## amorphous InGaZnO4, O atom (bonded to 2 In, 1 Ga and 1 Zn; 3.47 Å from the defect) at an O vacancy holding two H (charge +2; as one H on metal and a hydroxyl; the missing O was bonded to 1 In, 1 Ga and 1 Zn; nearest metals Zn at 1.9 Å, Ga at 2.0 Å, In at 2.5 Å, Ga at 2.7 Å and Ga at 3.1 Å)
DFT (r2SCAN) results
remark: such values missed their lab check; a learned potential made the glass
¹⁷O QCC (C_Q): -2.90 MHz
asymmetry parameter of the nuclear quadrupole interaction: 0.54

## amorphous In2O3, O atom (bonded to 3 In; to 4 In without the defect; 3.44 Å from the defect) at an O vacancy holding one H (charge +1; as H on metal; the missing O was bonded to 4 In; nearest metals In at 1.8 Å, In at 2.6 Å, In at 2.6 Å, In at 3.6 Å and In at 3.6 Å)
LAK on r2SCAN geometries results
remark: such values missed their lab check; a learned potential made the glass; includes a lasting rearrangement of the glass
¹⁷O QCC (C_Q): 4.68 MHz